Calculated properties

formula, system, theory, remark, energy relative to 1 perovskite CaTiO3 + 1 rock-salt CaO [meV per formula unit]
RP-type layered perovskite Ca2TiO4, at zero stress, LDA, not checked against measurements, 179.0